Calculated properties

tetragonal ordered In0.6Al0.4Sb (I-4m2, tetragonal); rev-vdW-DF2 (remark: doubtful: the gap is so narrow that the bands may be crossed or inverted); calculated smallest direct gap: 0.071 eV